First-principles data

Q: What does RPBE+D3 give for orthorhombic Hg2CdSTe2 (space group Imm2, #44) (remark: doubtful: it includes the strain energy of another functional's geometry)?
A: The formation energy is -0.17 eV/atom.

Task: estimate the PBE result for tetragonal KYAlTaO6 (space group P4mm, #99).
Answer: formation energy -2.90 eV/atom

Task: estimate the optB88-vdW result for orthorhombic Ru2WVO8 (space group Cmmm, #65) (remark: doubtful: it includes the strain energy of another functional's geometry).
Answer: formation energy -1.91 eV/atom

Q: What does PBE give for In2AlBi3 (space group P3m1)?
A: The formation energy is 0.03 eV/atom.